Calculated properties

We ran r2SCAN meta-GGA on an O atom (bonded to 1 Ga and 2 Zn; 3.19 Å from the defect) at an O vacancy holding one H (charge +1; as H on metal; the missing O was bonded to 1 Ga and 2 Zn; nearest metals Zn at 2.1 Å, Ga at 2.2 Å, Zn at 2.5 Å, Zn at 3.3 Å and Ga at 3.8 Å) in low-density a-InGaZnO4 (ρ = 5.53 g/cm³) (remark: such values missed their lab check; a learned potential made the glass; includes a lasting rearrangement of the glass) and found that its quadrupole coupling C_Q of ¹⁷O is 5.34 MHz and its field-gradient asymmetry η is 0.38.
When an O atom (bonded to 3 In; 3.99 Å from the defect) at an O vacancy holding two H (charge +2; as one H on metal and a hydroxyl; the missing O was bonded to 3 In and 1 Zn; nearest metals In at 2.0 Å, In at 2.5 Å, In at 2.6 Å, Zn at 2.6 Å and In at 3.6 Å) in amorphous In-Ga-Zn-O (In:Ga:Zn = 5:1:3) is calculated with HSE06 on r2SCAN geometries (remark: such values missed their lab check; a learned potential made the glass), the quadrupole coupling C_Q of ¹⁷O is 3.90 MHz.
When an O atom (bonded to 3 In and 1 Zn at 2.00 to 2.33 Å) in amorphous In-Ga-Zn oxide (In:Ga:Zn = 3:1:2) (defect-free, quenched sample 1) is calculated with LAK on r2SCAN geometries (remark: such values missed their lab check; a learned potential made the glass; the sign means little, as η is near 1), the quadrupole coupling C_Q of ¹⁷O is -2.35 MHz.
When an O atom (bonded to 4 In at 2.10 to 2.46 Å) in amorphous In-Ga-Zn oxide (In:Ga:Zn = 4:2:3) (defect-free, quenched sample 2) is calculated with LAK on r2SCAN geometries (remark: such values missed their lab check; a learned potential made the glass), the quadrupole coupling C_Q of ¹⁷O is 3.11 MHz.
When an O atom (bonded to 1 In and 2 Zn; 3.49 Å from the defect) at an O vacancy (charge 0; the missing O was bonded to 4 In; nearest metals In at 1.9 Å, In at 2.0 Å, In at 2.6 Å, In at 2.6 Å and In at 3.6 Å) in amorphous In-Ga-Zn-O (In:Ga:Zn = 3:1:1) is calculated with LAK on r2SCAN geometries (remark: such values missed their lab check; a learned potential made the glass), the quadrupole coupling C_Q of ¹⁷O is 2.26 MHz.
We ran r2SCAN meta-GGA on an O atom (bonded to 2 In and 2 Zn; 3.76 Å from the defect) at interstitial H (charge +1; as a hydroxyl; nearest metals Ga at 2.3 Å, Ga at 2.5 Å, Zn at 2.7 Å, Ga at 3.3 Å and In at 3.3 Å) in amorphous In-Ga-Zn-O (In:Ga:Zn = 2:1:2) (remark: such values missed their lab check; a learned potential made the glass; includes a lasting rearrangement of the glass) and found that its quadrupole coupling C_Q of ¹⁷O is 1.92 MHz and its field-gradient asymmetry η is 0.88.
We ran HSE06 on r2SCAN geometries on an O atom (bonded to 1 In and 2 Ga at 1.83 to 2.21 Å) in amorphous In-Ga-Zn-O (In:Ga:Zn = 1:1:2) (non-defective cell, melt-quench realization 1) (remark: such values missed their lab check; a learned potential made the glass) and found that its quadrupole coupling C_Q of ¹⁷O is 6.00 MHz.
We ran r2SCAN with semicore states on an O atom (bonded to 4 In at 2.12 to 2.27 Å) in amorphous indium gallium oxide with an atomic In:Ga ratio of 3:1 (non-defective cell, melt-quench realization 3) (remark: such values missed their lab check; a learned potential made the glass) and found that its quadrupole coupling C_Q of ¹⁷O is -1.69 MHz.
When an O atom (bonded to 3 In and 1 Zn; 3.13 Å from the defect) at an O vacancy holding one H (charge +1; as H on metal; the missing O was bonded to 2 In and 2 Zn; nearest metals Zn at 2.0 Å, In at 2.2 Å, In at 2.2 Å, Zn at 2.5 Å and Zn at 3.5 Å) in amorphous In-Ga-Zn oxide (In:Ga:Zn = 2:1:1) is calculated with r2SCAN meta-GGA (remark: such values missed their lab check; a learned potential made the glass), the quadrupole coupling C_Q of ¹⁷O is 1.41 MHz and the field-gradient asymmetry η is 0.09.
When an O atom (bonded to 1 Ga and 3 Zn at 1.96 to 2.02 Å) in amorphous gallium zinc oxide with an atomic Ga:Zn ratio of 2:1 (non-defective cell, melt-quench realization 2) is calculated with r2SCAN with semicore states (remark: such values missed their lab check; a learned potential made the glass), the quadrupole coupling C_Q of ¹⁷O is 3.29 MHz.
We ran LAK on r2SCAN geometries on an O atom (bonded to 1 In and 2 Zn; to 2 In and 2 Zn without the defect; 3.41 Å from the defect) at interstitial H (charge -1; as H on metal; nearest metals Zn at 1.6 Å, Zn at 1.7 Å, In at 2.7 Å, In at 3.4 Å and Ga at 3.6 Å) in amorphous In-Ga-Zn-O (In:Ga:Zn = 5:1:6) (remark: such values missed their lab check; a learned potential made the glass; usually not the lowest form at this charge; includes a lasting rearrangement of the glass) and found that its quadrupole coupling C_Q of ¹⁷O is 3.52 MHz.
We ran r2SCAN meta-GGA on an O atom (bonded to 3 Ga; 3.30 Å from the defect) at an O vacancy (charge +2; the missing O was bonded to 3 Ga; nearest metals Ga at 1.9 Å, Ga at 2.0 Å, Ga at 2.1 Å, Ga at 2.7 Å and Ga at 2.9 Å) in amorphous Ga2O3 (remark: such values missed their lab check; a learned potential made the glass) and found that its quadrupole coupling C_Q of ¹⁷O is 6.09 MHz and its field-gradient asymmetry η is 0.04.
When an O atom (bonded to 2 In and 1 Ga; to 2 In and 2 Ga without the defect; 3.30 Å from the defect) at an O vacancy holding one H (charge +1; as H on metal; the missing O was bonded to 2 In and 1 Ga; nearest metals In at 2.0 Å, In at 2.2 Å, Ga at 2.9 Å, In at 3.3 Å and In at 3.9 Å) in amorphous In-Ga-Zn oxide (In:Ga:Zn = 4:1:1) is calculated with LAK on r2SCAN geometries (remark: such values missed their lab check; a learned potential made the glass; includes a lasting rearrangement of the glass), the quadrupole coupling C_Q of ¹⁷O is 4.46 MHz.